FeNi in C2/m, no. 12 by DFT (PBE) => shortest distance from Fe to its first shell of neighbours 2.461 Å, longest distance from Fe to its first shell of neighbours 2.581 Å